| Formula | Symmetry | Case | Method | Remark | Axial ⁹¹Zr hyperfine coupling b (A∥ = a + 2b) [MHz] |
|---|---|---|---|---|---|
| HZO | Pc | (Si_Hf–N_O) defect complex, polar orthorhombic phase, Hf and Zr in alternate (001) planes, charge 0, spin 1/2, on the O site with 2 Hf and 1 Zr at a mean 2.11 Å, about C1 symmetry, nucleus: Zr with 6 O at 2.11 to 2.31 Å and 1 N at 2.32 Å, 2.32 Å from the atom with the most spin | PBEsol on HSE06 geometries | this charge is never the stable one; the isotropic part lacks core polarization | 0.32 |
| monoclinic zirconia | P2₁/c | (Ti_Zr–Ge_Zr) defect complex, charge +1, spin 1/2, about C1 symmetry, nucleus: Zr with 7 O at 2.02 to 2.32 Å, 2.23 Å from the atom with the most spin | HSE06 | a lower, rearranged state exists; the isotropic part lacks core polarization | -0.75 |